Calculated properties

compound  case  theory  remark  result
sublimation 1/2 Ga2(C2H6NO)2(Me)4(s) → GaC4H12NO(g) (C2H6NO has SMILES CN(C)[O-])  molecular crystal, space group P21/c, Z = 2 in the primitive cell  r2SCAN-D4//rev-vdW-DF2  the same calculation in rev-vdW-DF2 missed its lab check on differences between like compounds  energy of sublimation in the static-lattice approximation 133.2 kJ mol⁻¹; heat of sublimation at 298 K 125.1 kJ mol⁻¹
solid Ga(C12H22N3)(Me)2 (C12H22N3 has SMILES CN(C)Cc1ccc(CNC(C)(C)C)[n-]1)  P21/c molecular solid, 4 f.u. in each primitive cell, hypothetical packing borrowed from the analogous aluminum compound  r2SCAN+rVV10//rev-vdW-DF2  the same calculation in rev-vdW-DF2 missed its lab check on differences between like compounds  energy of sublimation in the static-lattice approximation 133.2 kJ mol⁻¹; enthalpy of sublimation at 298 K, estimated as the static sublimation energy minus 2RT 128.2 kJ mol⁻¹
the sublimation 1/2 Ga2Br6(s) → GaBr3(g)  molecular crystal, space group P21/c, 2 formula units per primitive cell  rev-vdW-DF2  this method missed its lab check on differences between like compounds; this functional's sublimation energies depend on the pseudopotentials  energy of sublimation in the static-lattice approximation 91.0 kJ mol⁻¹; heat of sublimation at 298 K 86.1 kJ mol⁻¹
solid Cu(C13H25N2)(C8H18Si2) (C13H25N2 has SMILES CC(=CC(C)=NCC(C)C)[N-]CC(C)C, C8H18Si2 has SMILES C[Si](C)(C)C#C[Si](C)(C)C)  molecular crystal, space group P1̄, Z = 2 in the primitive cell  PBE0-D4//rev-vdW-DF2  the same calculation in rev-vdW-DF2 missed its lab check on differences between like compounds  energy of sublimation in the static-lattice approximation 124.3 kJ mol⁻¹; heat of sublimation at 298 K 120.7 kJ mol⁻¹; dispersion component (D4) of the static energy of sublimation 147.2 kJ mol⁻¹
sublimation 1/3 Sn3(Me)6S3(s) → SnC2H6S(g)  molecular crystal, space group P21/c, Z = 8 in the primitive cell  PBE0-D4//rev-vdW-DF2  the same calculation in rev-vdW-DF2 missed its lab check on differences between like compounds  energy of sublimation in the static-lattice approximation 226.7 kJ mol⁻¹; enthalpy of sublimation at 298 K, estimated as the static sublimation energy minus 2RT 221.7 kJ mol⁻¹
solid W(C5H4tBu)2O  C2/c molecular solid, 2 f.u. in each primitive cell, hypothetical packing borrowed from the analogous molybdenum compound  r2SCAN-D4//rev-vdW-DF2  the same calculation in rev-vdW-DF2 missed its lab check on differences between like compounds  energy of sublimation in the static-lattice approximation 112.8 kJ mol⁻¹; enthalpy of sublimation at 298 K, estimated as the static sublimation energy minus 2RT 107.8 kJ mol⁻¹; dispersion component (D4) of the static energy of sublimation 70.8 kJ mol⁻¹
solid Sc(iPr-guan)3  molecular crystal, space group P1̄, Z = 2 in the primitive cell  r2SCAN-D4//rev-vdW-DF2  the same calculation in rev-vdW-DF2 missed its lab check on differences between like compounds  energy of sublimation in the static-lattice approximation 132.7 kJ mol⁻¹; heat of sublimation at 298 K 129.4 kJ mol⁻¹; dispersion component (D4) of the static energy of sublimation 98.4 kJ mol⁻¹
HfBr₄(s)  molecular crystal, space group Pa-3, 8 formula units per primitive cell, hypothetical packing copied from the Ti analogue  r2SCAN-D4//rev-vdW-DF2  the same calculation in rev-vdW-DF2 missed its lab check on differences between like compounds; the real compound may be bridged, and far less volatile  energy of sublimation in the static-lattice approximation 50.0 kJ mol⁻¹; heat of sublimation at 298 K 45.1 kJ mol⁻¹; dispersion component (D4) of the static energy of sublimation 31.7 kJ mol⁻¹
sublimation Al2(C6H12NO)2(Me)4(s) → Al2(C6H12NO)2(Me)4(g) (C6H12NO has SMILES CC([O-])=NC(C)(C)C)  molecular crystal, space group C2  rev-vdW-DF2  this method missed its lab check on differences between like compounds; this functional's sublimation energies depend on the pseudopotentials  energy of sublimation in the static-lattice approximation 135.3 kJ mol⁻¹; heat of sublimation at 298 K 129.6 kJ mol⁻¹; intermolecular cohesive energy (molecules fixed in their crystal conformation) 142.1 kJ mol⁻¹; conformational energy change from the in-crystal to the relaxed gas-phase geometry -6.8 kJ mol⁻¹
solid Ga(C9H19N2)2Cl (C9H19N2 has SMILES CCC(=NC(C)C)[N-]C(C)C)  C2/c molecular solid, 2 f.u. in each primitive cell, hypothetical packing borrowed from the analogous aluminum compound  rev-vdW-DF2  this method missed its lab check on differences between like compounds; this functional's sublimation energies depend on the pseudopotentials  energy of sublimation in the static-lattice approximation 134.0 kJ mol⁻¹; enthalpy of sublimation at 298 K, estimated as the static sublimation energy minus 2RT 129.0 kJ mol⁻¹; intermolecular cohesive energy (molecules fixed in their crystal conformation) 138.9 kJ mol⁻¹; conformational energy change from the in-crystal to the relaxed gas-phase geometry -4.9 kJ mol⁻¹
solid C15H30N3S6Sb (SMILES CCN(CC)C(=S)[S][Sb]([S]C(=S)N(CC)CC)[S]C(=S)N(CC)CC)  type: molecular crystal, space group: P21/c, Z (primitive): 4, model: ordered (actual crystal disordered)  r2SCAN+rVV10//rev-vdW-DF2  the same calculation in rev-vdW-DF2 missed its lab check on differences between like compounds  energy of sublimation in the static-lattice approximation 199.2 kJ mol⁻¹; enthalpy of sublimation at 298 K, estimated as the static sublimation energy minus 2RT 194.3 kJ mol⁻¹
sublimation 1/2 Li2(hmds)2(C4H10O)2(s) → LiC10H28NOSi2(g) (C4H10O has SMILES CCOCC)  molecular crystal, space group P4̄n2, Z = 2 in the primitive cell  PBE0-D4//rev-vdW-DF2  the same calculation in rev-vdW-DF2 missed its lab check on differences between like compounds  energy of sublimation in the static-lattice approximation 147.0 kJ mol⁻¹; enthalpy of sublimation at 298 K, estimated as the static sublimation energy minus 2RT 142.0 kJ mol⁻¹
solid Al(C5H6ClO2)3 (C5H6ClO2 has SMILES CC(=O)C(Cl)=C(C)[O-])  molecular crystal, space group C2/c, Z = 2 in the primitive cell  r2SCAN-D4//rev-vdW-DF2  the same calculation in rev-vdW-DF2 missed its lab check on differences between like compounds  energy of sublimation in the static-lattice approximation 135.9 kJ mol⁻¹; enthalpy of sublimation at 298 K, estimated as the static sublimation energy minus 2RT 131.0 kJ mol⁻¹; dispersion component (D4) of the static energy of sublimation 89.7 kJ mol⁻¹
sublimation 1/3 Ga3(NMe2)3H6(s) → GaC2H8N(g)  molecular crystal, space group P21/c, Z = 4 in the primitive cell  r2SCAN+rVV10//rev-vdW-DF2  the same calculation in rev-vdW-DF2 missed its lab check on differences between like compounds  energy of sublimation in the static-lattice approximation 139.6 kJ mol⁻¹; heat of sublimation at 298 K 133.1 kJ mol⁻¹
sublimation 1/2 Hf2(dmap)2(OiPr)6(s) → HfC14H33NO4(g)  molecular lattice, sp. gr. P1̄, primitive-cell Z = 2, hypothetical packing borrowed from the Zr congener, ordered version of a disordered structure  r2SCAN+rVV10//rev-vdW-DF2  the same calculation in rev-vdW-DF2 missed its lab check on differences between like compounds  energy of sublimation in the static-lattice approximation 180.8 kJ mol⁻¹; enthalpy of sublimation at 298 K, estimated as the static sublimation energy minus 2RT 175.8 kJ mol⁻¹
sublimation 1/2 Ga2(C7H17N2)2H4(s) → GaC7H19N2(g) (C7H17N2 has SMILES CN(C)CC(C)(C)C[NH-])  molecular crystal, space group P21/c, Z = 2 in the primitive cell  rev-vdW-DF2  this method missed its lab check on differences between like compounds; this functional's sublimation energies depend on the pseudopotentials  energy of sublimation in the static-lattice approximation 119.8 kJ mol⁻¹; enthalpy of sublimation at 298 K, estimated as the static sublimation energy minus 2RT 114.8 kJ mol⁻¹
solid Cu(C9H13N2)2 (C9H13N2 has SMILES C(=C1CCC[N-]1)C1=NCCC1)  molecular crystal, space group C2/c, 4 formula units per primitive cell  r2SCAN-D4//rev-vdW-DF2  the same calculation in rev-vdW-DF2 missed its lab check on differences between like compounds  energy of sublimation in the static-lattice approximation 131.8 kJ mol⁻¹; enthalpy of sublimation at 298 K, estimated as the static sublimation energy minus 2RT 126.8 kJ mol⁻¹; dispersion component (D4) of the static energy of sublimation 89.7 kJ mol⁻¹
solid Hf(C8H13O3)4 (C8H13O3 has SMILES CC([O-])=CC(=O)OC(C)(C)C)  I41/a molecular solid, 2 f.u. in each primitive cell, hypothetical packing borrowed from the analogous zirconium compound  r2SCAN-D4//rev-vdW-DF2  the same calculation in rev-vdW-DF2 missed its lab check on differences between like compounds  energy of sublimation in the static-lattice approximation 175.1 kJ mol⁻¹; heat of sublimation at 298 K 170.8 kJ mol⁻¹; dispersion component (D4) of the static energy of sublimation 117.4 kJ mol⁻¹
solid Ga(C6H15Sb)(tBu)3 (C6H15Sb has SMILES C[CH2][Sb]([CH2]C)[CH2]C)  molecular crystal, space group P21/c, Z = 4 in the primitive cell  r2SCAN-D4//rev-vdW-DF2  the same calculation in rev-vdW-DF2 missed its lab check on differences between like compounds  energy of sublimation in the static-lattice approximation 115.2 kJ mol⁻¹; enthalpy of sublimation at 298 K, estimated as the static sublimation energy minus 2RT 110.3 kJ mol⁻¹; dispersion component (D4) of the static energy of sublimation 78.3 kJ mol⁻¹
solid Al(PEt3)Cl3  P21/c molecular solid, 4 f.u. in each primitive cell, hypothetical packing borrowed from the analogous gallium compound  r2SCAN-D4//rev-vdW-DF2  the same calculation in rev-vdW-DF2 missed its lab check on differences between like compounds  energy of sublimation in the static-lattice approximation 102.6 kJ mol⁻¹; enthalpy of sublimation at 298 K, estimated as the static sublimation energy minus 2RT 97.6 kJ mol⁻¹; dispersion component (D4) of the static energy of sublimation 49.8 kJ mol⁻¹
solid C8H24N4O4Si (SMILES CN(C)O[Si](ON(C)C)(ON(C)C)ON(C)C)  molecular crystal, space group P21/c, 4 formula units per primitive cell  PBE0-D4//rev-vdW-DF2  the same calculation in rev-vdW-DF2 missed its lab check on differences between like compounds  energy of sublimation in the static-lattice approximation 92.1 kJ mol⁻¹; enthalpy of sublimation at 298 K, estimated as the static sublimation energy minus 2RT 87.1 kJ mol⁻¹; dispersion component (D4) of the static energy of sublimation 98.1 kJ mol⁻¹
sublimation 1/2 Al2(dmae)2Cl4(s) → AlC4Cl2H10NO(g)  P21/c molecular solid, 2 f.u. in each primitive cell, hypothetical packing borrowed from the analogous gallium compound  r2SCAN-D4//rev-vdW-DF2  the same calculation in rev-vdW-DF2 missed its lab check on differences between like compounds  energy of sublimation in the static-lattice approximation 170.6 kJ mol⁻¹; heat of sublimation at 298 K 163.9 kJ mol⁻¹
solid Ti(C13H14Si)(NMe2)2 (C13H14Si has SMILES c1c[cH-]c([Si]2(c3cc[cH-]c3)CCC2)c1)  P1̄ molecular solid, 2 f.u. in each primitive cell, hypothetical packing borrowed from the analogous zirconium compound  rev-vdW-DF2  this method missed its lab check on differences between like compounds; this functional's sublimation energies depend on the pseudopotentials  energy of sublimation in the static-lattice approximation 128.4 kJ mol⁻¹; enthalpy of sublimation at 298 K, estimated as the static sublimation energy minus 2RT 123.5 kJ mol⁻¹; intermolecular cohesive energy (molecules fixed in their crystal conformation) 132.0 kJ mol⁻¹; conformational energy change from the in-crystal to the relaxed gas-phase geometry -3.5 kJ mol⁻¹